## Mn2NCl (P-4m2, #115)
PBEsol results
formation energy: -0.24 eV atom⁻¹

## MoSiC2 (P6_3mc, #186)
PBE results
formation energy: 0.27 eV atom⁻¹

## Ba2LaTaO6 (R-3, #148)
PBE results
formation energy: -3.10 eV atom⁻¹

## γ′-NiFe3N
PBEsol results
formation energy: -0.08 eV atom⁻¹

## TlGaP2 (R3m, #160)
MACE-MPA-0 (machine-learned potential) results
formation energy: -0.07 eV atom⁻¹

## cubic perovskite ScLaO3 (Pm-3m, #221)
MACE-MPA-0 (machine-learned potential) results
formation energy: -3.49 eV atom⁻¹

## YSc2InN4 (R3m, #160)
PET-OMAD-S (machine-learned potential) results
formation energy: -1.44 eV atom⁻¹

## CoCu (P-6m2, #187)
r²SCAN results
remark: doubtful: it includes the strain energy of another functional's geometry
formation energy: 0.11 eV atom⁻¹